We ran HSE06 hybrid DFT on an O vacancy close to the o-HfO₂(100)/a-SiO₂ heterointerface (distance into orthorhombic HfO₂ from interface 2: 5.7 Å, site with 3 Hf bonds) (remark: one site in one model; this method missed its lab check) and found that its vertical transition level εv(+1 → 0) above the orthorhombic HfO₂ valence band maximum is 5.10 eV, its energy gained by relaxing the defect in charge state 0 from the geometry of charge state +1 is 1.02 eV, its vertical transition level εv(0 → +1) above the orthorhombic HfO₂ valence band maximum is 2.99 eV, its energy gained by relaxing the defect in charge state +1 from the geometry of charge state 0 is 1.09 eV and its offset ΔQ of the potential energy minima in the configuration coordinate diagram, +1/0 is 3.9 amu^½ Å.